Simulation summary

crystal, system, functional, remark, ¹⁷O quadrupolar coupling constant C_Q [MHz]
low-density non-crystalline InGaZnO4 (mass density 5.24 g/cm³), "O atom (bonded to 1 In, 1 Ga and 1 Zn; 3.47 Å from the defect) at interstitial H (charge -1; as H on metal; nearest metals Ga at 1.6 Å, Zn at 3.1 Å, Zn at 3.2 Å, Ga at 3.2 Å and Zn at 3.3 Å)", LAK on r²SCAN geometries, such values missed their lab check; a learned potential made the glass; usually not the lowest form at this charge, 5.01